DFT results

* SrYCuS3 (space group Cmcm): PET-OMAD-S (machine-learned potential) bulk modulus 59 GPa
* O3 Ti1 Zn1 (space group Cmc21): HSE calculated energy band gap 4.08 eV [observed: O3 Ti1 Zn1 (R-3): band gap 3.1 eV]
* WNbAl10 (space group P312): HSE E_f -0.23 eV/atom
* LiSrAs (space group P4/nmm): GGA-PBEsol effective mass of electrons 0.18 m_0